Simulation summary

Within TPSS, SnIn4C2Se (space group P-6m2) is found to have a density of states within about 0.2 eV of the Fermi energy of 0.243 states/eV per atom.

Within DFT-r2SCAN, MnPtCo3Ni3 (space group Amm2) is found to have a density of states within about 0.2 eV of the Fermi energy of 0.733 states/eV per atom, a near-EF spin polarization of -60.30 % and a largest single-site spin moment (m_max) of 3.532 μ_B.

Within vdW-DF2, Ni4Co (space group Immm) (on the lattice of RuNi4) is found to have a density of states within about 0.2 eV of the Fermi energy of 1.598 states/eV per atom, a near-EF spin polarization of -78.24 % and a largest single-site spin moment (m_max) of 1.782 μ_B.

Ir3PuB2 (space group P6/mmm) (+0.8% biaxial strain in the (0001) plane) was studied in DFT (LDA), where its density of states within about 0.2 eV of the Fermi energy equals 1.190 states/eV per atom, its near-EF spin polarization equals 91.39 % and its largest single-site spin moment (m_max) equals 4.797 μ_B.

Cu2Au7 (space group P-31m) was studied in LDA (VWN), where its density of states within about 0.2 eV of the Fermi energy equals 0.277 states/eV per atom.

Ba3SrAu2O (space group C2/m) (-1% uniaxial strain along [010]) was studied in vdW-DF-cx, where its density of states within about 0.2 eV of the Fermi energy equals 0.751 states/eV per atom.

MoCaF6 (space group Fm-3m) was studied in PBEsol+SOC, where its density of states within about 0.2 eV of the Fermi energy equals 0.889 states/eV per atom, its largest single-site spin moment (m_max) equals 1.675 μ_B and its maximum absolute local orbital moment equals 0.299 μ_B.

Pb2La4O (space group I4/mmm) was studied in LAK (remark: doubtful: the average over energy may be far from the value at the Fermi level itself, and can even change the other way), where its density of states within about 0.2 eV of the Fermi energy equals 1.153 states/eV per atom.

Within TASK, B2 ruthenium monoaluminide (space group Pm-3m) (-0.8% biaxial strain in the (110) plane) is found to have a density of states within about 0.2 eV of the Fermi energy of 0.695 states/eV per atom and a Fermi velocity averaged over the Fermi surface of 6.301 10⁵ m/s.

Ti3Mo5 (space group P4/mmm) (-1.2% biaxial strain in the (110) plane) was studied in HSE03, where its density of states within about 0.2 eV of the Fermi energy equals 0.942 states/eV per atom, its energy difference ΔE with respect to the unstrained lattice equals 2.783 meV/atom and its average of the two in-plane principal stresses (tension taken as positive) equals -2.842 GPa.

Within BEEF-vdW, AlTa5 (space group C2/m) is found to have a density of states within about 0.2 eV of the Fermi energy of 0.809 states/eV per atom.

Within rev-vdW-DF2, indium monobismuthide (InBi) (space group P-6m2) (+2% uniaxial strain along [0001]) (remark: doubtful: the k-mesh, or the interpolation on it, may be too coarse) is found to have a density of states within about 0.2 eV of the Fermi energy of 0.541 states/eV per atom.